Calculated properties

Compound, Symmetry, System, Method, Remark, Result
the gas-phase protolysis Ru(EtCp)(dmpd) + HCl → Ru(EtCp)Cl + Hdmpd, -, "Hdmpd: 2,4-dimethyl-1,3-pentadiene, dmpd: 2,4-dimethylpentadienyl", PBE0-D3(BJ)//ωB97X-D3(BJ), the same calculation in ωB97M-V missed its lab check on activation energies, enthalpy change at 298 K from the separated reactants to the singlet activated complex of step 2 of 2 45.9 kJ mol⁻¹
reaction Ti(N(CH3)2)3(Cp)* → Ti(N(CH3)2)3* + (Cp)* on Si-terminated C54-TiSi2(111), -, -, harmonic transition-state theory on rev-vdW-DF2, this method missed its lab check on barriers; a much lower path may exist; DFT didn't follow the whole path, decadic logarithm of the forward rate coefficient in s⁻¹ at 200 °C 2.0; decadic logarithm of the forward rate coefficient in s⁻¹ at 300 °C 4.0; decadic logarithm of the forward rate coefficient in s⁻¹ at 400 °C 5.5; log₁₀ of the surface reaction probability per collision from the gas phase at 300 °C -6.3
sinoite (disilicon dinitride oxide), -, Ni-on-Si substitution (NiSi), HSE06 hybrid DFT, this method missed its lab check, maximum stable charge state 1 e; minimum stable charge state -2 e
"Si(110), with one H on each top Si atom", -, "reaction SiH4 → SiH3* + H* (opening one of the surface's Si-Si bonds), 1.25 nm² cell, gas at 10 Pa", transition-state theory on rev-vdW-DF2//r2SCAN+rVV10, this method missed its lab check on sticking probabilities; with estimated vibrations, "common logarithm of the forward reaction rate coefficient (per second, from the adsorbed state) at 250 °C -12.1"
"ZnO (hexagonal, P63mc) with 2.78% Ca occupancy on the Zn site (1.2×10²¹ cm⁻³)", -, "regularly spaced neutral dopants, constrained to the pristine r2SCAN cell, no SO coupling", HSE06 on r2SCAN geometries, not checked against measurements, "root-mean-square matrix element for electron scattering by dopants, multiplied by the cell volume, at wavevector transfer 0.60 Å⁻¹ and 1.05 eV from the band edge 46 eV Å³"
TiN (titanium(III) nitride), -, Ga-on-Ti substitution (GaTi), DFT (PBEsol), not checked against measurements, formation energy change ΔE_form for a -1.5% hydrostatic change in cell volume 23 meV; formation energy change ΔE_form for a +1.5% hydrostatic change in cell volume -24 meV; formation energy shift under -2% in-plane biaxial strain on (001) 24 meV; formation energy shift under +2% in-plane biaxial strain on (001) -75 meV; formation energy relative to the unstrained crystal at -1% strain under [100] uniaxial stress 7 meV; formation energy relative to the unstrained crystal at +1% strain under [100] uniaxial stress -14 meV
bulk AlF3, R-3c, etch reaction AlF3(s) + THF(g) → AlF3(THF)(g), RPBE//r2SCAN+rVV10, only r2SCAN+rVV10 has a lab check's verdict, overall reaction energy per atom removed 0.57 eV
a-Si3N4 slab terminated by NH2 (4.3 nm⁻²) and NH (4.3 nm⁻²), -, "reaction [C2H3O2]* + RuCpEt(CO)2 → [C2H3O2]Ru(C5H5)Et(CO)* + CO (RuCpEt(CO)2 = dicarbonyl(cyclopentadienyl)(ethyl)ruthenium) at a full inhibitor layer of acetic acid (bound by AcOH + NH2* → C2H3O2* + NH3; 4.3 per nm²), less one molecule per cell,, in-plane cell area 1.16 nm²", r2SCAN+rVV10, not checked against measurements; an unconfirmed saddle; its edge-sharing tetrahedra may be unusually reactive; one patch of a glass that a learned potential made; the slab has a lower form, ΔETS (vs. separated reactants) 1.71 eV; activation energy Ea referenced to the adsorbed state 2.57 eV